## CoCp2 adsorbed on bare Pt(111), molecular adsorption, coverage 0.94 nm⁻²
rev-vdW-DF2 results
remark: at best metastable, as a reacted form is lower in r2SCAN+rVV10
shortest C-Pt bond length between adsorbate and surface: 2.37 angstrom